Crystal; Symmetry; System; Functional; Remark; Result
Sn3Se4; C2/m; (110) face, 7.6 Å thick layer; HSE06; doubtful: it includes the strain energy of another functional's geometry; surface energy 0.2 J m-2
HfAu2Zn; Fm-3m; (110) face, 9.2 Å thick layer; PET-OMat-S (machine-learned potential); -; surface energy 1.2 J m-2
Co2FeSi; Fm-3m; Nb substituting for Fe, 1 in 8; PBEsol; -; energy of substitution 0.5 eV
La2FeAlO6; I4/m; (100) face, 8.1 Å thick layer; WC; not the ground state; valence band maximum below the vacuum level 4.7 eV
Ge3Te4; C2/m; (110) face, 11.4 Å thick layer; LDA; -; density of electronic states g(E) within roughly 0.2 eV on either side of the Fermi level 0.382 states/eV per atom
Fe4Co3PtNi2; Amm2; -; HISS; -; total magnetic moment per atom 2.0 μ_B/atom
RbTmO2; R-3m; -; PBEsol+SOC; -; total magnetic moment per atom 0.5 μ_B/atom
ScHfTaO6; P42nm; neutral Hf vacancy (V_Hf), 36-atom simulation cell, with respect to the elemental phases; PBEsol; -; formation energy 16.9 eV
Ag3Cu; R-3m; -; EAM (force field); -; incompressibility 115 GPa
Ti2TaSi6; C222; -; r2SCAN; -; Debye temperature from elastic wave velocities 676.5 K
BaPdNiGa; R3m; (11-20) face, 4.3 Å thick layer; r2SCAN; -; surface energy 1.0 J m-2
Mg8ScPt6; R-3; (0001) face, 10.8 Å thick layer; r2SCAN; -; surface energy 1.0 J m-2